Computed values

* zinc-blende silicon carbide, Fe at the Si position, net charge: -1, number of unpaired electrons: 5: r²SCAN + T-matrix (remark: not checked against measurements; the defect's scattering is probably a little low; a charged defect's resonance can depend on the cell's size; leaves out scattering by the defect's spin or reorientation) lowest resonant phonon-scattering frequency (sharp or broad, from the scattering phase shifts) 6.5 THz
* wurtzite aluminum nitride, Se at the N position, q = +1: r²SCAN + T-matrix (remark: not checked against measurements; the defect's scattering is probably a little low; a charged defect's resonance can depend on the cell's size) lowest resonant phonon-scattering frequency (sharp or broad, from the scattering phase shifts) 3.9 THz